Compound & Space group & Functional & CIELAB lightness L* & CIELAB a* (+ red, − green) & b* (CIELAB color) & Colour coordinate C* (CIELAB) \\
\hline
ScNi2Al2 & P4/nmm & r2SCAN & 76 & -1 & 0.00 & 1 \\
Ba2Au4Zn3Bi & P-4m2 & r2SCAN & 84 & 0.00 & 0.00 & 0.00 \\
ScRu4Sn6 & I-42m & r2SCAN & 73 & 0.00 & -4 & 4 \\
Sc2Zn2Al & Immm & r2SCAN & 78 & 1 & 10 & 10 \\
Ca4Ag2Sn & R-3m & r2SCAN & 83 & -6 & 10 & 12 \\
SrCu4As2 & R-3m & r2SCAN & 75 & -2 & 4 & 5 \\
ScVSn & P4/nmm & r2SCAN & 73 & 8 & -1 & 8 \\
TiRh3Zn2 & P4/mmm & r2SCAN & 75 & 3 & -4 & 5 \\
CaNiSn2 & P21/m & r2SCAN & 72 & 3 & 0.00 & 3 \\
Sn6As5 & C2/m & r2SCAN+rVV10 & 87 & -1 & 0.00 & 1 \\
La7Ru2Ge2 & Imm2 & r2SCAN & 80 & 1 & 2 & 2 \\
BaSrCa2Pt & P4/mmm & r2SCAN & 79 & -3 & 19 & 19 \\
La2PtZn & Amm2 & r2SCAN & 77 & 5 & 13 & 14 \\
Sc4PdAgZn2 & R-3m & r2SCAN & 68 & 6 & 1 & 6 \\
Y4Pd3Ge & Pmm2 & r2SCAN & 75 & 0.00 & 6 & 6 \\
YRuPtSi2 & I-4m2 & r2SCAN & 77 & -3 & 14 & 14 \\
HfNi4Pd & F-43m & r2SCAN & 82 & 0.00 & 7 & 7 \\
Sc4RuPd3 & P4/mmm & r2SCAN & 73 & 5 & 14 & 15 \\
Ca2La2In2N & I4_1/amd & r2SCAN & 78 & -1 & 0.00 & 1 \\
Cu2RhSn & P4/mmm & r2SCAN & 75 & 6 & -3 & 7 \\
ordered Sr4.5Ca0.5Si3 & I4/m & r2SCAN & 73 & -3 & -2 & 4 \\
Y6GeAs2Te3 & C2/m & r2SCAN+rVV10 & 63 & 3 & -2 & 3 \\
CuRuO4 & I4_1/a & r2SCAN+U+rVV10 & 68 & -4 & 11 & 11 \\
LaMg2Sn & P4/mmm & r2SCAN & 83 & -3 & 6 & 7 \\